Within DFT-r2SCAN, V2NH in P-3m1 is found to have a minimum over directions of the r2SCAN phonon-limited resistivity ρ at 300 K of 18.84 μΩ·cm, a ratio of the largest to the smallest principal resistivity calculated with r2SCAN of 1.33, a ρ<sub>ph</sub>(77 K) from Ziman's formula with r2SCAN of 1.86 μΩ·cm, a phonon-limited (1/ρ)(dρ/dT) at T = 300 K from r2SCAN of 0.431 % per K, a r2SCAN Drude scattering time τ at 300 K of 5.7 fs and a r2SCAN plasma frequency of 6.19 eV.